Computed values

compound, system, theory, remark, result
Ir(111)-(2×2) with 0.25 ML of O in fcc sites, "C atom (in C7H9Ru; bonded to 3 H and C) of the adsorbed product of the step Ru(EtCp)2 → Ru(EtCp)* + EtCp*, coverage 0.98 per nm²", RPBE ΔSCF on r²SCAN+rVV10 geometries, "its lab check passed, but had no case like this; the product may have lower forms", "C 1s binding energy (referenced to the Fermi level, calibrated to one measured line) 284.75 eV"
"hydroxylated α-Al2O3(1-102), with 4.1 terminal OH and 4.1 bridging OH per nm²", "C atom (bonded to H and 2 C) of intact adsorbed acetylacetone (enol), coverage 0.82 per nm²", PBEsol ΔSCF on r²SCAN+rVV10 geometries, "at best metastable, as a reacted form is lower", "C 1s BE (vs. E_vac of the adsorbate-free surface, one-point calibration to experiment) 289.84 eV"